Computed values

AIS (AgInS₂) (space group Fdd2), neutral interstitial In, 32-atom supercell at -1% equibiaxial strain parallel to (110), pure elements as reservoirs; LDA (remark: doubtful: it includes the strain energy of another functional's geometry); formation energy 1.99 eV
willemite-II silicon nitride, neutral Si vacancy, N-rich limit, 28-atom supercell; PBEsol; formation energy 8.10 eV
Li₂RhPtGa₄ (space group R3̄m), neutral antisite Rh on the Li sublattice, 32-atom supercell, referenced to the pure elements; PET-OMat-S (machine-learned potential); formation energy -0.15 eV
yttrium orthoaluminate (YAlO₃) (space group Imma), neutral Y vacancy, 40-atom supercell, referenced to the pure elements; PBE (remark: doubtful: it includes the strain energy of another functional's geometry); formation energy 12.18 eV
SnGe2SeTe2 (space group P3m1), neutral Sn-on-Ge antisite (6-fold site), 24-atom cell, from the pure elements; PET-OMat-S (machine-learned potential); formation energy -0.36 eV
YRu₂Si₂ (space group I4/mmm), neutral Y vacancy, 25-atom supercell, referenced to the pure elements; rSCAN (remark: doubtful: it includes the strain energy of another functional's geometry); formation energy 5.11 eV
HfZrTi₂O₈ (space group I4̄m2), neutral antisite Zr on the Ti sublattice (site 2 of 2), 36-atom supercell, referenced to the pure elements; PW91 (remark: doubtful: it includes the strain energy of another functional's geometry); formation energy 0.56 eV
ordered CdAs₀.₅P₁.₅ (space group C2), neutral H interstitial defect, 24-atom supercell, referenced to the pure elements; r²SCAN (remark: doubtful: it includes the strain energy of another functional's geometry); formation energy 1.40 eV
NbWMoSi₆ (space group Imm2), neutral Si vacancy (next to 2 Mo, 2 Nb, 5 Si and 1 W), 27-atom supercell, referenced to the pure elements; PET-OMat-S (machine-learned potential); formation energy 2.60 eV
Al₃N₂P (space group P3m1), neutral Al vacancy (site 6 of 6), 36-atom supercell, referenced to the pure elements; LDA (remark: doubtful: it includes the strain energy of another functional's geometry); formation energy 0.53 eV
Al₂NP (space group R3̄m), neutral Al vacancy, 28-atom supercell, referenced to the pure elements; PBEsol; formation energy -1.21 eV
InGa₂Al₃N₆ (space group P3m1), neutral Ga vacancy (site 1 of 2), 36-atom supercell, referenced to the pure elements; PBEsol; formation energy 7.21 eV